DFT results

LiNi2Si [Fm-3m] / HSE12s+SOC / density of states within about 0.2 eV of the Fermi level: 0.395 states/eV per atom / mean Fermi velocity: 7.424 10⁵ m/s
BeAg2GeS4 [I-4] / r²SCAN / lowest optical phonon at the zone centre (negative if imaginary): 36.84 cm⁻¹ / mean lattice thermal conductivity at 300 K: 1.245 W/(m K) / lattice thermal conductivity across the c axis at 300 K: 1.347 W/(m K) / lattice thermal conductivity along the c axis at 300 K: 1.041 W/(m K) / mean lattice thermal conductivity at 300 K with a single isotope of each element: 1.250 W/(m K)
HfCo2Ga [Fm-3m], -3% uniaxial strain along [111] / LDA (VWN) / net magnetic moment: 0.20 μB/atom; vs observed: unstrained HfCo2Ga (Fm-3m): saturation moment per atom 0.135 μB (at 4.2 or 5 K)
Ir3Cu [P4/mmm] / HSE / elastic Debye temperature: 405.1 K